Computed values

SrLaNi2Ge4 (strontium lanthanum nickel germanide) (No. 38) by r2SCAN → Ge 4s orbital occupancy per atom 1.5, DOS-weighted average of E − EF over occupied Ge 4s states -8.65 eV, Ge 4p orbital occupancy per atom 3.0, DOS-weighted average of E − EF over occupied Ge 4p states -2.89 eV
Y2In9Sn (P4/mmm) by r2SCAN → Y 4d orbital occupancy per atom 2.3, DOS-weighted average of E − EF over occupied Y 4d states -2.23 eV, In 5s orbital occupancy per atom 1.2, DOS-weighted average of E − EF over occupied In 5s states -5.14 eV, In 5p orbital occupancy per atom 1.9, DOS-weighted average of E − EF over occupied In 5p states -3.33 eV